With r²SCAN, we obtain for the Bi(Ga) defect (site 1 of 3) in FeGa in R3̄m, no. 166 (substituted fraction x = 1/13) an energy of substitution of 3.19 eV.

Calculations on the Co(Hg) defect in β-mercury sulfide in F4̄3m, no. 216 (substituted fraction x = 1/16) with r²SCAN yield an energy of substitution of -0.46 eV.

Calculations on the Al(Sn) defect in CZTS in P4̄2c, no. 112 (substituted fraction x = 1/4) with r²SCAN yield an energy of substitution of -1.82 eV.

Calculations on the In(Zn) defect in N₆Zn in P1, no. 1 (substituted fraction x = 1/4) with r2SCAN+D4 yield an energy of substitution of 1.52 eV.

Calculations on the Sn(Al) defect in Al₂RhZr in P4/mmm, no. 123 (substituted fraction x = 1/16) with GGA-PBEsol yield an energy of substitution of 0.69 eV.

With PET-MAD-S 1.6 (machine-learned potential), we obtain for Ge substituting for Sn in Cu10Sn3 in P63/m (1 in 6) an energy of substitution of 0.21 eV.

With rev-vdW-DF2, we obtain for the Bi(Se) defect in a sheet of tin diselenide (substituted fraction x = 1/24) (remark: doubtful: it includes the strain energy of another functional's geometry) an energy of substitution of 1.72 eV.

With HSE, we obtain for the W(Ti) defect in δ′-dititanium nitride (substituted fraction x = 1/20) (remark: doubtful: it includes the strain energy of another functional's geometry) an energy of substitution of 1.88 eV.

With GGA-PBEsol, we obtain for the Ga(Zn) defect in AgInZn₄ in F4̄3m, no. 216 (substituted fraction x = 1/16) (remark: doubtful) an energy of substitution of 0.18 eV.

With r²SCAN, we obtain for the Ir(Ta) defect in anti-CdI2-type tantalum hemicarbide (substituted fraction x = 1/18) an energy of substitution of 1.98 eV.

Calculations on In substituting for Mg in MgZrCo4 in F-43m (1 in 4) with HSE (remark: doubtful: it includes the strain energy of another functional's geometry) yield an energy of substitution of -0.52 eV.

Calculations on the P(S) defect (site 2 of 2) in GaIn₅S₂Se₄ in P3m1, no. 156 (substituted fraction x = 1/6) with r2SCAN+D3(BJ) yield an energy of substitution of 2.08 eV.

With GGA-PBEsol, we obtain for Au substituting for Nb in LiNbO2 in P63/mmc (1 in 8) an energy of substitution of 7.71 eV.

With r²SCAN, we obtain for the Mn(Ti) defect in O₄Sn₂Ti in P4₂/mbc, no. 135 (substituted fraction x = 1/4) (remark: doubtful: it includes the strain energy of another functional's geometry) an energy of substitution of 4.03 eV.

With GGA-PBEsol, we obtain for N substituting for O (site 1 of 4) in SrSnO3 in C2221 (1 in 24) an energy of substitution of 5.16 eV.

Calculations on the Cd(Ru) defect in Al₂Ru in Fddd, no. 70 (substituted fraction x = 1/8) with GGA-PBEsol yield an energy of substitution of 4.19 eV.

With PET-OMat-S (machine-learned potential), we obtain for As substituting for Ge in Pd6Cu2Ge in C2/m (1 in 4) an energy of substitution of 0.49 eV.

With GGA-PBEsol, we obtain for the S(P) defect in BaIrP in P2₁3, no. 198 (substituted fraction x = 1/8) an energy of substitution of -0.05 eV.

With r²SCAN, we obtain for the Zn(As) defect in AsNiPt₅ in Pmmm, no. 47 (substituted fraction x = 1/4) (remark: doubtful: the run may have ended in a false, metastable or unconverged electronic or spin state) an energy of substitution of -0.06 eV.

Calculations on the Br(S) defect (next to 3 Pb and 2 Sn) in Pb₃S₄Sn in Amm2, no. 38 (substituted fraction x = 1/12) with LDA (remark: doubtful: it includes the strain energy of another functional's geometry) yield an energy of substitution of -0.14 eV.

Calculations on the Se(As) defect (site 3 of 4) in Al₂As₂InSb in P3m1, no. 156 (substituted fraction x = 1/12) with r²SCAN (remark: doubtful) yield an energy of substitution of 0.49 eV.

With optPBE-vdW, we obtain for the Pb(Sb) defect in Pd₆SbY in P4/mmm, no. 123 (substituted fraction x = 1/4) an energy of substitution of 0.13 eV.

Calculations on the Zr(Sc) defect (6-fold site) in Cl₁₂Sc₇ in R3̄, no. 148 (substituted fraction x = 1/14) with HSE yield an energy of substitution of 1.18 eV.

With LDA, we obtain for the Sn(Sb) defect in O₅SbV in C2/c, no. 15 (substituted fraction x = 1/4) (remark: doubtful: it includes the strain energy of another functional's geometry) an energy of substitution of 0.61 eV.

With r²SCAN, we obtain for the Cl(B) defect in B₂GaMg₂Rh₅ in P4/mbm, no. 127 (substituted fraction x = 1/8) an energy of substitution of 4.21 eV.

Calculations on Ta substituting for W in Ra2ScWO6 in Fm-3m (1 in 4) with PET-MAD-S 1.6 (machine-learned potential) yield an energy of substitution of -3.29 eV.

Calculations on the Hg(Cd) defect (site 1 of 2) in CdS₂Zn in Cm, no. 8 (substituted fraction x = 1/8) with r2SCAN+rVV10 yield an energy of substitution of 1.16 eV.

Calculations on the Pb(Zr) defect in C₂N₂Nb₃Zr in P4/mmm, no. 123 (substituted fraction x = 1/4) with r²SCAN yield an energy of substitution of 7.79 eV.

With r²SCAN, we obtain for Cu substituting for Pt in Nb6PtAg in Pm-3 (1 in 4) an energy of substitution of 2.17 eV.

With r2SCAN+D3(BJ)-ATM, we obtain for H substituting for O (4-fold site) in orthorhombic LaYO3 in Pnma (1 in 24) an energy of substitution of 6.28 eV.

Calculations on Bi substituting for W (5-fold site) in La2W2O9 in P-1 (1 in 4) with r2SCAN+D3(BJ) yield an energy of substitution of 8.00 eV.

Calculations on Cd substituting for Ag in Ag2HgSnS2Te2 in Fmm2 (1 in 8) with r2SCAN+rVV10 yield an energy of substitution of -0.42 eV.